rev-vdW-DF2//r²SCAN+rVV10 run on aminated m-HfO2(001) slab carrying bridge-bonded NH2 (3.8 nm⁻²) and bridge-bonded OH (3.8 nm⁻²), reaction [C6H5N]H* + HfCl4 → [C6H5N]HfCl3* + HCl at a full inhibitor layer of aniline (bound by aniline + NH2* → C6H6N* + NH3; 3.8 per nm²), less one molecule per cell,, lateral cell area: 1.06 nm² (remark: not checked against measurements; from a constrained structure, not a true saddle; the slab has a lower form; the true top may be higher) finished: transition-state energy referenced to the reactants at infinite separation = -0.25 eV, activation energy E_a referenced to the adsorbed state = 1.24 eV